Simulation summary

- Ir3Ta (Pm-3m, no. 221), at the lattice parameters of ZrIr3: DFT-LDA calculated band gap 0.00 eV
- CdPb2S3 (P-3m1, no. 164), at the lattice parameters of Pb2ZnS3: DFT (PBE) mean distance to the nearest neighbour 2.837 Å, mean distance from the Cd site to its 6 nearest neighbours 2.739 Å